Task: estimate the MACE-MPA-0 (machine-learned potential) result for InAl3PSb3 (Pmm2).
Answer: shear modulus (Hill average) 24.80 GPa, Young's modulus (Hill average) 64.85 GPa, Poisson's ratio (Hill average) 0.308, Vickers hardness (empirical estimate) 3.745 GPa, longitudinal speed of sound in a polycrystal 4.549 km/s and transverse speed of sound in a polycrystal 2.398 km/s